Simulation summary

hexagonal V2AlC(0001) on a hexagonal ScAl3C3(0001) substrate / r2SCAN+rVV10 (remark: this method failed a lab check: work of separation) / work of separation: 1.56 J/m²
Pbam PbZrO3(100) on P63/mmc WS2(0001) / r2SCAN+rVV10 / work of separation: 0.29 J/m² / shortest distance across: 2.87 Å / interface dipole: 0.00 eV
cubic YSb(100) on a rhombohedral RbNdS2(10-14) substrate / r2SCAN+rVV10 (remark: this method failed a lab check: work of separation) / work of separation: 1.04 J/m²
Sn(100) on TaN-ended Ta2N(11−21) (ε-Fe2N structure) / r2SCAN+rVV10 / work of separation: 2.36 J/m² / contact angle: 0 degrees / spacing: 2.32 Å
tetragonal Ba3SiO5(112) on a cubic Gd2O3(110) substrate / r2SCAN+rVV10 / work of separation: 1.19 J/m² / shortest distance across: 2.27 Å / interface dipole: -1.21 eV
orthorhombic Sr2In2O5(100) on a tetragonal ZnAl2Te4(100) substrate / r2SCAN+rVV10 / work of separation: 1.54 J/m² / shortest distance across: 1.71 Å / interface dipole: -0.49 eV
Ia-3 In2O3(110) on Pca21 HfO2(110) / r2SCAN+rVV10 / work of separation: 3.12 J/m² / shortest distance across: 2.06 Å / interface dipole: -0.22 eV
tetragonal Ca4P2O(001) on an orthorhombic Sr2Si(100) substrate / r2SCAN+rVV10 / work of separation: 1.00 J/m² / shortest distance across: 2.89 Å / interface dipole: 0.42 eV